Computed values

Formula & Theory & Remark & Ru–Cl bond distance (reacting bond, first reactant) [Å] & Mayer bond order of the reacting Ru-Cl bond in the first reactant & Hirshfeld charge q_Ru in reactant 1 [e] \\
\hline
the gas-phase ligand exchange Ru(CH3)Cl3 + Al(CH3)3 → Ru(CH3)2Cl2 + Al(CH3)2Cl & ωB97X-D3(BJ) & a ground state's spin is unsure & 2.17 & 1.06 & 0.51 \\